Computed values

## TiSiO4 (Cmmm), ε_[100] = -2.25%, uniaxial
DFT (PBE) results
lowest optical phonon at the zone centre (negative if imaginary): 136.7 cm⁻¹

## Ge5S3Te2 (R-3m)
SevenNet-l3i5 (machine-learned potential) results
lowest optical phonon at the zone centre (negative if imaginary): -134.8 cm⁻¹

## AgAuNi2 (Pmm2)
MACE-MPA-0 (machine-learned potential) results
lowest optical phonon at the zone centre (negative if imaginary): 77.12 cm⁻¹

## Al2GaYN4 (P3m1), using the InGaAl2N4 cell parameters
DFT (PBE) results
lowest optical phonon at the zone centre (negative if imaginary): 63.49 cm⁻¹
mean electronic relative permittivity: 5.903
long-wavelength refractive index (mean over directions): 2.429
birefringence (extraordinary less ordinary index): -0.099

## MoNb (Cmmm)
DFT (PBEsol) results
lowest optical phonon at the zone centre (negative if imaginary): 195.1 cm⁻¹

## L12-ordered AgCu3, biaxially strained by +1% in the (001) plane
PET-OMat-S (machine-learned potential) results
lowest optical phonon at the zone centre (negative if imaginary): 114.3 cm⁻¹

## beta-Sn3N4 (P63/m)
PBE+D3(BJ) results
lowest optical phonon at the zone centre (negative if imaginary): -98.76 cm⁻¹

## Al2GaSb2As (P3m1)
PET-OMat-S (machine-learned potential) results
lowest optical phonon at the zone centre (negative if imaginary): 44.43 cm⁻¹

## WS2, 2D sheet, in-plane εxx = εyy = +0.75%
DFT (LDA) results
lowest optical phonon at the zone centre (negative if imaginary): 298.0 cm⁻¹

## BiI3, 2D sheet
DFT (r2SCAN) results
lowest optical phonon at the zone centre (negative if imaginary): 29.19 cm⁻¹

## NaCl-type LaSb, biaxially strained by +1.5% in the (001) plane
revPBE+D3(BJ)-ATM results
lowest optical phonon at the zone centre (negative if imaginary): 116.0 cm⁻¹

## ScBN2 (P-6m2)
rVV10 results
lowest optical phonon at the zone centre (negative if imaginary): -426.6 cm⁻¹

## SnTiO4 (Cmmm)
rigid-ion Morse (force field) results
lowest optical phonon at the zone centre (negative if imaginary): 196.3 cm⁻¹

## ZnSiN2 (R3m), biaxially strained by -0.8% in the (0001) plane
PET-MAD-S 1.6+D3(BJ) (machine-learned potential) results
lowest optical phonon at the zone centre (negative if imaginary): 179.2 cm⁻¹

## AlInPAs (Pmm2), +1.5% shear deformation between [100] and [001]
DFT (PBEsol) results
lowest optical phonon at the zone centre (negative if imaginary): 76.27 cm⁻¹

## Rh3Si2 (P-3m1), biaxially strained by +1% in the (0001) plane
MACE-MPA-0 (machine-learned potential) results
lowest optical phonon at the zone centre (negative if imaginary): 167.7 cm⁻¹

## ZnMnTe2 (P-3m1)
PET-OMat-S (machine-learned potential) results
remark: not the ground state
lowest optical phonon at the zone centre (negative if imaginary): 60.55 cm⁻¹

## Ru2YSi2 (I4/mmm), at a pressure of 4 GPa
PET-OMat-S (machine-learned potential) results
lowest optical phonon at the zone centre (negative if imaginary): 143.1 cm⁻¹

## AgNaClBr (R3m), biaxially strained by +2% in the (0001) plane
DFT (PBE) results
lowest optical phonon at the zone centre (negative if imaginary): 50.87 cm⁻¹
mean electronic relative permittivity: 3.626

## NaRbF2 (R-3m)
SevenNet-0+D3(BJ) (machine-learned potential) results
lowest optical phonon at the zone centre (negative if imaginary): 104.4 cm⁻¹

## Sr2BiTaO6 (R-3), +3% biaxial strain in the (0001) plane
DFT (PBEsol) results
lowest optical phonon at the zone centre (negative if imaginary): -28.16 cm⁻¹
mean electronic relative permittivity: 5.650
long-wavelength refractive index (mean over directions): 2.377
birefringence (extraordinary less ordinary index): -0.086

## Sn2AuIn (Fm-3m)
PET-OMat-S (machine-learned potential) results
lowest optical phonon at the zone centre (negative if imaginary): 30.66 cm⁻¹

## FeSc2O3S (P-6m2)
PET-OMat-S (machine-learned potential) results
remark: doubtful: it relaxed to a cell whose proportions differ from the given one's by over 8%
lowest optical phonon at the zone centre (negative if imaginary): 31.70 cm⁻¹

## TiO2 (Pnma)
DFT (PBEsol) results
lowest optical phonon at the zone centre (negative if imaginary): 27.87 cm⁻¹
mean electronic relative permittivity: 4.350
long-wavelength refractive index (mean over directions): 2.086
experiment: TiO2 (phase not stated): refractive index = 2.7; TiO2 (rutile, P42/mnm): electronic permittivity = 7.37 (weighted mean over directions)